Simulation summary

## V7(PO4)6 in P-1
r2SCAN+U results
bulk-to-shear modulus ratio: 2.02
longitudinal sound velocity: 7.56 km/s
shear sound velocity: 4.13 km/s
Debye-averaged speed of sound: 4.60 km/s
T_D: 613 K
minimum lattice thermal conductivity κ_min: 1.8 W/mK

## PdMg2Ba in Cmcm, orthorhombic
DFT-r2SCAN results
shortest Mg–Pd bond length: 2.78 Å
shortest Ba–Pd bond length: 3.24 Å

## TaZn2LaBa2O8 in P4/mmm, tetragonal
DFT-HSE06 results
calculated E_gap: 1.28 eV

## Zn2Rh4CoHf in P4/mmm, tetragonal
DFT-r2SCAN results
3d-projected electron count per Zn site in the occupied bands: 10
normalized first moment of the occupied Zn 3d projected density of states about E_F: -7.04 eV

## Pt2PdSr2 in Immm, orthorhombic
DFT-r2SCAN results
Sr 4d partial density of states at the Fermi level per eV per Sr atom: 0.22
Pd 4d partial density of states at the Fermi level per eV per Pd atom: 0.46
Pt 5d partial density of states at the Fermi level per eV per Pt atom: 0.34

## Ta6TiC3S6 in C2/m, monoclinic
DFT-r2SCAN results
N(E_F): 0.32 per eV per atom

## ZnRh4Ti3 in R-3m, rhombohedral
DFT-r2SCAN results
ρ × λ (worst axis): 11.3 ×10⁻¹⁶ Ω m²

## CeTaO4 in I41/a
DFT-HSE06 results
calculated minimum direct band gap: 3.90 eV

## SrLa2Fe2O7 in I4mm
r2SCAN+U results
ab-plane effective electron mass: 19 m0
electron mass parallel to the c-axis: 16 m0

## IrRhCo4 in F-43m, cubic
DFT-r2SCAN results
average QTAIM atomic volume of Co: 9.9 Å3
average QTAIM atomic volume of Rh: 15.1 Å3
average QTAIM atomic volume of Ir: 17.5 Å3

## In4IrRuLa2 in Amm2, orthorhombic
DFT-r2SCAN results
imaginary part of the interband dielectric function at 0.5 eV: 39
imaginary part of the interband dielectric function at 0.75 eV: 24
imaginary part of the interband dielectric function at 1 eV: 19
imaginary part of the interband dielectric function at 1.25 eV: 19
imaginary part of the interband dielectric function at 1.5 eV: 20
imaginary part of the interband dielectric function at 2 eV: 19

## Pt2Sc6S in P2_1/c, monoclinic
DFT-r2SCAN results
total magnetic moment per atom: 0.06 μB per atom

## AlMg2AgSe4 in I-42m, tetragonal
GW (G0W0 from r2SCAN) results
calculated minimum direct band gap: 3.51 eV
quasiparticle weight at the valence band maximum: 0.78
spectral weight of the quasiparticle peak at the CBM: 0.82
bandgap calculated with spin–orbit coupling (SOC): 3.43 eV
calculated SOC-corrected minimum direct gap: 3.46 eV

## α-V2Zn3O8
DFT-r2SCAN results
splitting of the top two valence bands: 0.07 eV

## YAgAl2 in Cmcm
DFT-r2SCAN results
N(E_F): 0.39 per eV per atom

## PtLa2Sr in R3m, rhombohedral
DFT-r2SCAN results
real relative permittivity (n² − k²) at 633 nm: -6.2
imaginary part of the dielectric function at 633 nm: 12

## NaTl2In3Cl6 in C2/m
r2SCAN+rVV10 results
calculated SOC-corrected minimum direct gap: 1.86 eV

## AlTi2Zr in Amm2, orthorhombic
DFT-r2SCAN results
total magnetic moment per atom: 0.00 μB per atom

## Np2HgCl6 in C2/m, monoclinic
r2SCAN+rVV10 results
Bader partial charge averaged over Hg sites: 0.02 e
Bader partial charge averaged over Np sites: 2.09 e
Bader partial charge averaged over Cl sites: -0.70 e

## Pt3Rh4Co2 in C2/m, monoclinic
DFT-r2SCAN results
average QTAIM atomic volume of Co: 10.1 Å3
average QTAIM atomic volume of Rh: 13.9 Å3
average QTAIM atomic volume of Pt: 16.2 Å3

## ErSm2K3S6 in C2/m, monoclinic
r2SCAN+rVV10 results
m_e*: 0.56 m0

## CoSb2S2O4F12 in P-1, triclinic
r2SCAN+U+rVV10 results
average QTAIM atomic volume of Co: 9.1 Å3
average QTAIM atomic volume of Sb: 8.2 Å3
average QTAIM atomic volume of S: 13.2 Å3
average QTAIM atomic volume of O: 17.1 Å3
average QTAIM atomic volume of F: 15.2 Å3

## CaAg10Al2 in Fmmm
DFT-r2SCAN results
elastic constant C11: 139 GPa
elastic constant C12: 65.8 GPa
elastic constant C13: 60.6 GPa
elastic constant C22: 127 GPa
elastic constant C23: 86.1 GPa
elastic constant C33: 118 GPa

## Mn5SnP6O24 in P1, triclinic
r2SCAN+U shifted to the HSE06 gap results
refractive index (589 nm, 48° from c): 1.93
refractive index at 589 nm for light polarized at 26° to b: 1.97
principal refractive index at 589 nm (57° from a): 2.02